Q: What does revTPSS give for Al9Y2La (R-3m, #166) (remark: doubtful: it includes the strain energy of another functional's geometry)?
A: The heat of formation is -0.42 eV/atom.

Q: What does rev-vdW-DF2 give for Ga2PN (P4/mmm, #123) ((001) biaxial strain, ε = -1.2%)?
A: The calculated energy band gap is 0.00 eV.

Task: estimate the BEEF-vdW result for HfLi2P2 (P-3m1, #164).
Answer: volume 16.6 A^3/atom

Q: What does optPBE-vdW give for ZrGeO4 (I41/amd) (+1% biaxial strain in the (001) plane, other dimensions held)?
A: The E(ε) − E(0) is 2.616 meV atom⁻¹ and the average in-plane normal stress (+ tensile, − compressive) is 3.806 GPa.

Q: What does PET-OMat-S (machine-learned potential) give for Ti2CdN (Cmcm) (remark: without LO-TO splitting)?
A: The highest-frequency Γ mode without LO–TO splitting is 589 cm⁻¹.

Q: What does DFT-PBEsol give for AlNaTe2 (I4/mcm, #140) (remark: doubtful)?
A: The low-frequency dielectric constant is 15.5.

Q: What does DFT (LDA) give for Na8Se3O (Pm-3m, #221)?
A: The modulus of rigidity (Hill average) is 16.66 GPa, the E_VRH is 42.64 GPa, the maximum zone-centre vibrational frequency of the computational cell is 264.9 cm⁻¹, the VRH Poisson's ratio is 0.280, the polycrystalline longitudinal sound velocity is 4.397 km/s and the transverse elastic wave velocity in the polycrystal is 2.432 km/s.

Q: What does DFT-r2SCAN give for CuPtBa2N (P4/mmm, #123)?
A: The average DOS within approximately ±0.2 eV of the Fermi level is 0.366 states/eV per atom.

Task: estimate the DFT-r2SCAN result for Cu2Zn3 (R-3m).
Answer: volume 12.7 A^3/atom

Task: estimate the optB86b-vdW result for AuRh (Fddd, #70).
Answer: average DOS within approximately ±0.4 eV of the Fermi level 1.282 states/eV per atom, spin polarization around the Fermi energy -5.70 % and maximum site-projected spin moment 0.697 Bohr magnetons

Q: What does GW (G₀W₀@r2SCAN) give for CuScSe2 (P-42_1m, #113)?
A: The calculated energy band gap is 1.57 eV.

Task: estimate the PET-OMAD-S (machine-learned potential) result for WV2TaC4 (Pmm2).
Answer: bulk modulus K 302 GPa

Q: What does DFT-PBEsol give for Ba4Pd2CuAuP4 (Imm2)?
A: The polycrystalline longitudinal sound velocity is 4.231 km/s, the transverse elastic wave velocity in the polycrystal is 2.324 km/s and the Debye temperature (elastic) is 269.0 K.

Task: estimate the DFT-r2SCAN result for KAuSe (Cmcm).
Answer: calculated energy band gap 2.22 eV

Q: What does DFT-r2SCAN give for ordered Sr0.5Ca0.5NiAgSi2 (C222, #21)?
A: The average nearest-neighbor distance around Sr (CN = 16) is 3.239 Å.

Q: What does SevenNet-0 (machine-learned potential) give for Sn2AgCu3Y4 (Cm, #8)?
A: The heat of formation is -0.49 eV/atom.

Q: What does HSE12s give for Zn2SrO3 (Cmmm, #65)?
A: The average electron effective mass is 0.37 m₀.

Task: estimate the DFT-r2SCAN result for YInSc6N8 (R3m, #160).
Answer: calculated lowest direct band-gap energy E_dir 1.402 eV

Q: What does AM05 give for ordered MoGe0.5Si1.5 (P4/nmm, #129) (remark: doubtful: it includes the strain energy of another functional's geometry)?
A: The heat of formation is -0.54 eV/atom.

Task: estimate the DFT-HSE06 result for Rb3Ag2I5 (Immm).
Answer: calculated lowest direct band-gap energy E_dir 3.521 eV

Task: estimate the DFT-r2SCAN result for ordered AlP0.25As0.5Sb0.25 (R3m, #160) (remark: without LO-TO splitting).
Answer: highest-frequency Γ mode without LO–TO splitting 439 cm⁻¹

Task: estimate the DFT-PBEsol result for Mg2RuCd (Imm2).
Answer: average DOS within approximately ±0.2 eV of the Fermi level 0.526 states/eV per atom, Fermi velocity averaged over the Fermi surface 4.284 10⁵ m/s, modulus of rigidity (Hill average) 36.77 GPa, E_VRH 96.93 GPa, Drude plasma energy ħω_p averaged over directions 4.250 eV and product of resistivity and electron mean free path, averaged over directions 13.59 10⁻¹⁶ Ω m²

Q: What does DFT-PBEsol give for OsNb11 (Immm, #71) (at 12 GPa)?
A: The volume is 16.2 A^3/atom.

Task: estimate the PET-OMat-S (machine-learned potential) result for ordered Fe3Sn0.5Ge0.5 (P4/mmm, #123).
Answer: elastic tensor component C44 94.62 GPa, VRH Poisson's ratio 0.278, polycrystalline longitudinal sound velocity 4.786 km/s, transverse elastic wave velocity in the polycrystal 2.653 km/s and Debye temperature (elastic) 375.7 K

Q: What does DFT-r2SCAN give for RaMg2Se3 (Immm)?
A: The maximum zone-centre vibrational frequency of the computational cell is 288.7 cm⁻¹.

Task: estimate the DFT-PBEsol result for BiCdCs (P4/nmm, #129) (sheared by +3.6% between the [100] and [001] axes).
Answer: average DOS within approximately ±0.2 eV of the Fermi level 0.128 states/eV per atom, E(ε) − E(0) 0.708 meV atom⁻¹ and shear stress component 0.184 GPa

Task: estimate the DFT-PBEsol result for ordered Cs0.5K1.5S0.5Se0.5 (R3m, #160).
Answer: low-frequency dielectric constant 6.7

Q: What does r2SCAN50 give for GaAl3P2As2 (Pmm2) (at 4.5 GPa)?
A: The calculated energy band gap is 4.07 eV.

Q: What does SCAN+rVV10 give for Ni4Lu3YSb4 (P-43m, #215) (remark: doubtful: it includes the strain energy of another functional's geometry)?
A: The mixing energy relative to YNiSb and LuNiSb in the F-43m structure is 3.552 meV atom⁻¹.

Task: estimate the DFT-PBEsol result for Co4LuY3 (Cm, #8).
Answer: average DOS within approximately ±0.2 eV of the Fermi level 0.945 states/eV per atom

Task: estimate the DFT-PBEsol result for GaB4N3P2 (Cm, #8) (remark: without LO-TO splitting).
Answer: highest-frequency Γ mode without LO–TO splitting 1225 cm⁻¹

Task: estimate the DFT-HSE06 result for AlAuMg4 (I422, #97).
Answer: calculated energy band gap 0.00 eV